Calculated properties

Ar + Cs system (two neutral atoms in free space), most stable electronic state found within the spin-unrestricted approach
functional: scalar-relativistic r2SCAN
⟨S²⟩ at 0.6 Å: 0.76
⟨S²⟩ at 0.7 Å: 0.75
⟨S²⟩ at 0.8 Å: 0.76
⟨S²⟩ at 0.9 Å: 0.75
⟨S²⟩ at 1 Å: 0.75
⟨S²⟩ at 1.1 Å: 3.76

Br + Lu system (two neutral atoms in free space), most stable electronic state found within the spin-unrestricted approach
functional: scalar-relativistic r2SCAN
⟨S²⟩ at 1.4 Å: 0.00
⟨S²⟩ at 1.5 Å: 0.00
⟨S²⟩ at 1.6 Å: 0.00
⟨S²⟩ at 1.8 Å: 0.00
⟨S²⟩ at 2 Å: 0.00
⟨S²⟩ at 2.2 Å: 0.00

Mg + Ti system (two neutral atoms in free space), most stable electronic state found within the spin-unrestricted approach
functional: scalar-relativistic r2SCAN
⟨S²⟩ at 0.45 Å: 0.00
⟨S²⟩ at 0.5 Å: 0.00
⟨S²⟩ at 0.6 Å: 0.00
⟨S²⟩ at 0.7 Å: 0.00
⟨S²⟩ at 0.8 Å: 0.00
⟨S²⟩ at 0.9 Å: 6.12

Mn + Ni system (two neutral atoms in free space), most stable electronic state found within the spin-unrestricted approach
functional: scalar-relativistic r2SCAN
⟨S²⟩ at 1.2 Å: 3.88
⟨S²⟩ at 1.3 Å: 8.78
⟨S²⟩ at 1.4 Å: 8.80
⟨S²⟩ at 1.5 Å: 8.82
⟨S²⟩ at 1.6 Å: 8.84
⟨S²⟩ at 1.8 Å: 8.88

Cr + Cs system (two neutral atoms in free space), most stable electronic state found within the spin-unrestricted approach
functional: scalar-relativistic r2SCAN
⟨S²⟩ at 1.3 Å: 3.76
⟨S²⟩ at 1.4 Å: 3.77
⟨S²⟩ at 1.5 Å: 3.78
⟨S²⟩ at 1.6 Å: 3.80
⟨S²⟩ at 1.8 Å: 8.79
⟨S²⟩ at 2 Å: 8.85

an isolated pair of neutral Tc and Ir atoms, lowest electronic state found, spin-unrestricted
functional: scalar-relativistic r2SCAN
⟨S²⟩ at 0.35 Å: 1.41
⟨S²⟩ at 0.4 Å: 2.00
⟨S²⟩ at 0.45 Å: 2.02
⟨S²⟩ at 0.5 Å: 6.01
⟨S²⟩ at 0.6 Å: 12
⟨S²⟩ at 0.7 Å: 12

Zr + Sb system (two neutral atoms in free space), most stable electronic state found within the spin-unrestricted approach
functional: scalar-relativistic r2SCAN
⟨S²⟩ at 2.4 Å: 0.77

In + Pt system (two neutral atoms in free space), most stable electronic state found within the spin-unrestricted approach
functional: scalar-relativistic r2SCAN
⟨S²⟩ at 1.5 Å: 0.76
⟨S²⟩ at 1.6 Å: 0.76
⟨S²⟩ at 1.8 Å: 0.76
⟨S²⟩ at 2 Å: 0.76
⟨S²⟩ at 2.2 Å: 0.76